Calculated properties

Q: What does HSE06 + spin-orbit coupling give for the interface of InAs0.5Sb0.5 with In0.3125Ga0.6875Sb, pseudomorphic on Al0.5625Ga0.4375Sb(001)?
A: The band offset CBM(In0.3125Ga0.6875Sb) − CBM(InAs0.5Sb0.5) is 0.483 eV, the band offset VBM(InAs0.5Sb0.5) − VBM(In0.3125Ga0.6875Sb) is -0.222 eV, the theoretical Eg(InAs0.5Sb0.5) is 0.0755 eV and the theoretical Eg(In0.3125Ga0.6875Sb) is 0.336 eV.

Task: estimate the r²SCAN+rVV10 result for CaAg(001)/TaAs2(20-1).
Answer: ideal work of separation (W_sep) 2.04 J/m^2, shortest nearest-neighbour distance across the interface 2.57 Å and contact potential difference -2.03 eV

Q: What does r²SCAN+rVV10 give for Ba2Nb5O9(001)/Si2N2O(010) (remark: this method failed a lab check: work of separation)?
A: The ideal work of separation (W_sep) is 1.46 J/m^2.

Q: What does r²SCAN give for SrAl2Sb2O7 [R32]?
A: The bulk modulus is 65 GPa.

Q: What does r²SCAN+rVV10 give for the (012) BaSnS3 surface [Pnma]?
A: The E_surf is 0.59 J/m^2.

Q: What does r²SCAN+rVV10 give for ZrB2(0001)/GaGeTe(0001) (remark: this method failed a lab check: work of separation)?
A: The ideal work of separation (W_sep) is 1.46 J/m^2.

Q: What does r²SCAN+rVV10 give for NaF(100)/HfO2(010) [Pbca]?
A: The ideal work of separation (W_sep) is 0.826 J/m^2, the shortest nearest-neighbour distance across the interface is 2.06 Å and the interfacial dipole is -2.83 eV.

Task: estimate the r²SCAN+rVV10 result for YRh2(110)/Ga7Te10(01-12).
Answer: shortest nearest-neighbour distance across the interface 2.45 Å and interfacial dipole -0.956 eV

Task: estimate the r²SCAN+rVV10 result for MoSi2(101)/YPO4(100).
Answer: shortest nearest-neighbour distance across the interface 1.79 Å and interfacial dipole 1.20 eV

Task: estimate the r²SCAN result for D03 Fe3Ga.
Answer: epitaxial strain on silicon (111) at the optimal symmetry-conserving lattice match 6.0 %, MCIA on the silicon (111) substrate for mismatch up to 2% 167 Å², in-plane strain for the best simple symmetry-conserving match to the silicon (111) substrate 6.0 % and epitaxial strain on Si(111) (best simple match) 6.0 %

Q: What does r²SCAN+rVV10 with HSE06 band edges give for the CuGaS2(110)/Lu2WO6(001) heterojunction?
A: The band offset VBM(CuGaS2) − VBM(Lu2WO6) is 2.71 eV and the band offset CBM(CuGaS2) − CBM(Lu2WO6) is 0.147 eV.

Q: What does r²SCAN+rVV10 give for CoSi(110)/AgInS2(101)?
A: The shortest nearest-neighbour distance across the interface is 2.11 Å and the interfacial dipole is 0.134 eV.

Task: estimate the r²SCAN+rVV10 with HSE06 band edges result for the In(110)/Bi12SiO20(100) interface (remark: this method failed a lab check: a barrier's change between two metals on one substrate).
Answer: n-type barrier height 1.02 eV and p-type barrier height 2.35 eV

Task: estimate the r²SCAN+rVV10 result for Fm-3m Au(110) on C2/c LaNbO4(010).
Answer: shortest nearest-neighbour distance across the interface 2.28 Å and interfacial dipole 0.773 eV

Task: estimate the r²SCAN+rVV10 result for BiS2(10-1)/Ba2TiO4(001).
Answer: ideal work of separation (W_sep) 0.725 J/m^2, shortest nearest-neighbour distance across the interface 2.14 Å and interfacial dipole 2.45 eV

Q: What does r²SCAN+rVV10 give for Tl(10-10)/monoclinic HfZrO4(001) [ferroelectric hafnia (100)]?
A: The shortest nearest-neighbour distance across the interface is 2.87 Å and the interfacial dipole is -0.451 eV.

Q: What does r²SCAN+rVV10 with HSE06 band edges give for GaS on In2Se3-oct (remark: this method failed a lab check: barrier for holes)?
A: The band offset VBM(In2Se3-oct) − VBM(GaS) is -0.00457 eV.

Q: What does HSE06 + spin-orbit coupling give for the interface of In0.125Al0.625Ga0.25N with GaN, pseudomorphic on GaN(10−10)?
A: The band offset CBM(GaN) − CBM(In0.125Al0.625Ga0.25N) is -0.277 eV, the theoretical Eg(In0.125Al0.625Ga0.25N) is 3.74 eV and the theoretical Eg(GaN) is 3.22 eV.

Task: estimate the r²SCAN+rVV10 with HSE06 band edges result for the CoSn2(100)/AlN(0001)A interface (remark: this method failed a lab check: a barrier's change between two metals on one substrate).
Answer: n-type barrier height 2.48 eV and p-type barrier height 3.16 eV

Q: What does r²SCAN with hybrid band edges give for a-Hf0.9Mg0.1O1.16N0.5/4H-SiC (remark: a learned potential made the glass; this method failed a lab check: barrier for electrons)?
A: The conduction band offset (CBO, Hf0.9Mg0.1O1.16N0.5 relative to 4H-SiC) is 0.0930 eV.

Q: What does r²SCAN+rVV10 give for Ag(111)/CaCl2(010) (remark: this method failed a lab check: work of separation)?
A: The ideal work of separation (W_sep) is 0.379 J/m^2.

Q: What does r²SCAN+rVV10 give for triclinic HfZrO4(001) [baddeleyite (001)]/GdNbO4(010)?
A: The ideal work of separation (W_sep) is 2.13 J/m^2, the shortest nearest-neighbour distance across the interface is 2.23 Å and the interfacial dipole is 0.590 eV.

Task: estimate the r²SCAN result for In3Ni/a-Al2O3 (remark: a learned potential made the glass; this method failed a lab check: effective work function on HfO₂).
Answer: gate electrode EWF 4.03 eV

Task: estimate the r²SCAN+rVV10 result for ThOSe(001)/InP(110).
Answer: ideal work of separation (W_sep) 0.630 J/m^2, shortest nearest-neighbour distance across the interface 2.73 Å and interfacial dipole 0.0906 eV

Task: estimate the r²SCAN result for the RuO2–AlGaAs2(001) interface.
Answer: interfacial energy per unit area (γ_int) -4.07 J/m^2

Q: What does r²SCAN with HSE06 band edges give for PtSi/a-HfO2 (remark: a learned potential made the glass; doubtful)?
A: The p-type barrier height is 3.88 eV.

Q: What does r²SCAN+rVV10 give for Im-3m Li(110) on Fm-3m YSe(100), fit 2?
A: The ideal work of separation (W_sep) is 0.805 J/m^2, the shortest nearest-neighbour distance across the interface is 2.49 Å and the contact potential difference is 0.580 eV.

Q: What does r²SCAN+rVV10 with HSE06 band edges give for the BaMg2Bi2(0001)/MoSe2(0001) heterojunction, lattice match 2?
A: The band offset VBM(BaMg2Bi2) − VBM(MoSe2) is 1.42 eV and the band offset CBM(BaMg2Bi2) − CBM(MoSe2) is 0.592 eV.

Q: What does HSE06 with r²SCAN's spin-orbit shift give for the 2D heterostructure Mg(OH)2/BiITe?
A: The theoretical Eg(BiITe) is 1.17 eV and the theoretical Eg(Mg(OH)2) is 4.69 eV.

Task: estimate the r²SCAN+rVV10 result for SrH2(100)/Ge(111).
Answer: ideal work of separation (W_sep) 1.67 J/m^2, shortest nearest-neighbour distance across the interface 1.61 Å and interfacial dipole -1.10 eV

Task: estimate the r²SCAN+rVV10 with HSE06 band edges result for the Pb3O4(100)/Si(110) heterojunction, lattice match 3.
Answer: band offset VBM(Pb3O4) − VBM(Si) -0.745 eV and band offset CBM(Pb3O4) − CBM(Si) -0.119 eV

Q: What does r²SCAN+rVV10 with HSE06 band edges give for the WC(11-20)/SrCO3(100) interface (remark: this method failed a lab check: a barrier's change between two metals on one substrate)?
A: The n-type barrier height is 2.23 eV and the p-type barrier height is 4.17 eV.